Computed values

At the DFT-r2SCAN level, the (110) surface of ScTiNi2 in P4/mmm (4.3 Å film) shows a work function of 3.58 eV. According to WC, the (10-10) facet of AlAu2Hf in P63/mmc (3.8-Å-thick slab) has a work function of 3.94 eV. According to r²SCAN+rVV10, a sheet of HfTaS2Te2 has a work function of 4.70 eV. At the MS0 level, the (001) facet of Au2HfPd in Pmmn (15.0-Å-thick slab) shows a work function of 4.66 eV. According to DFT-PBEsol, a film, in (100) orientation, of CrP2 (chromium diphosphide) (approx. thickness 7 Å, Mo instead of the outermost Cr) has a work function of 4.56 eV. According to r²SCAN+D3(BJ), a free-standing 2D crystal of S4SbV in C2/m (thickness 1 layer) has a work function of 6.20 eV. According to HISS, the (110) facet of Sc4ZnZr in P4/mmm (6.8-Å-thick slab) has a work function of 3.24 eV. At the vdW-DF-cx level, the (100) facet of AsIrZr in Imm2 (6.2-Å-thick slab) shows a work function of 4.11 eV. According to DFT-PBEsol, the (11-20) facet of AgBa2Cu in R3m (9.2-Å-thick slab) has a work function of 2.64 eV. At the DFT-r2SCAN level, the (001) facet of Nb2TaW8 in C2/m (20.6-Å-thick slab) shows a work function of 3.81 eV. According to GAM, the (010) facet of MoAs2 (molybdenum diarsenide) in C2/m (6.6-Å-thick slab) has a work function of 4.36 eV. According to DFT (LDA), the (110) surface of Ta3Cr in P4/mmm (8.9 Å film) has a work function of 4.83 eV.